DFT results

At the WC level, ScZn2Ga2(100) (space group I4/mmm, tetragonal) (7.8 Å film) (remark: doubtful: it includes the strain energy of another functional's geometry) shows a surface energy of 1.38 J/m².